Calculated properties

Task: estimate the HSE result for a neutral vacant Ag site (Va_{Ag}) in cubic TaCo4Ag (F-43m) (24-atom supercell) (remark: doubtful: the cells may be in different spin or electronic states, so their differences needn't come from the stated change).
Answer: DOS within ~0.4 eV of E_F 0.360 states/eV per atom, DOS spin polarization near E_F -5.81 %, net spin magnetic moment per cell 24.98 μB and maximum spin magnetic moment on a single atom 2.023 μB

Task: estimate the r²SCAN result for trigonal Ca3Cu6As3Sb2P (P31m).
Answer: DOS within ~0.4 eV of E_F 0.552 states/eV per atom